At the r²SCAN+rVV10 level, FrAg2AuS2 in C2/m shows a mh* along b of 0.40 m0, a hole mass mh at 3 degrees from [101] of 0.55 m0 and an effective hole mass along a direction tilted 23° from the c axis of 1.3 m0.
According to r2SCAN, tetragonal La3Ni2B2N3 in I4/mmm has an electronic DOS at the Fermi energy of 0.35 per eV per atom.
At the r2SCAN level, trigonal CsKGeF6 in P312 shows an effective mass of electrons of 0.62 m0.
At the r2SCAN level, tetragonal TiNi9In2 in P4/mmm shows an unscreened plasma energy of the conduction electrons of 2.99 eV, a minimum unscreened ħω_p over polarizations of 2.63 eV, a lowest plasmon frequency of 13.03 eV, a LSPR quality factor −ε′/ε″ (λ = 633 nm) of 0.54, a solar-weighted absorptance of an optically thick sample of 34 % and a light transmittance τv of a 10 nm layer of 20 %.
At the HSE06 level, orthorhombic CsSiB3O7 in Pna2_1 shows a calculated minimum direct band gap of 7.32 eV and a calculated fundamental gap including spin–orbit effects of 7.32 eV.
According to HSE06, NaTbSe2 in R-3m (remark: 4f levels left out) has a calculated minimum direct band gap of 3.60 eV.
According to r2SCAN, tetragonal Ca4LaGa5 in P4/mmm has an ε2 at 3 eV excluding the intraband (Drude) term of 9.3 and an ε2 at 5 eV excluding the intraband (Drude) term of 3.8.
According to r²SCAN+rVV10, C21H34O4SSi in P1 has a principal component of the electric field gradient at the silicon site of 4.41 ×10²¹ V/m², an electric field gradient asymmetry η at the silicon nucleus of 0.15, a principal component of the electric field gradient at the sulfur site of -2.19 ×10²¹ V/m², an electric field gradient asymmetry η at the sulfur nucleus of 0.51, a S NQCC (absolute value) of 3.68 MHz and a frequency of the uppermost S NQR line of 1.92 MHz.